r2SCAN gives the (001) IrRu2 surface in Cmcm a H adsorption energy (r2SCAN) of -0.70 eV, a S adsorption energy (r2SCAN) of -2.59 eV and a r2SCAN adsorption energy of H relative to that of S of 1.89 eV.
r2SCAN gives the (0001) CHf2Tl surface in P6_3/mmc a H adsorption energy (r2SCAN) of -1.606 eV.
r2SCAN gives the (110) Co4Ga3Nb surface in Im-3m a H adsorption energy (r2SCAN) of -0.65 eV, a ΔE_OH* (r2SCAN) of -1.316 eV and a ΔE(H*) − ΔE(OH*) computed with r2SCAN of 0.67 eV.
r2SCAN predicts that N5Ti8 in P-4m2 has a H adsorption energy (r2SCAN) of -0.87 eV, a ΔE_OH* (r2SCAN) of -2.182 eV and a ΔE(H*) − ΔE(OH*) computed with r2SCAN of 1.32 eV.